Calculated properties

HfCuKS₃ (space group Cmcm, #63), species: K, start: crystal; DFT-r2SCAN; energy to give off solid K: 2.89 eV per K atom; first-step mass loss due to K release: 10.4 %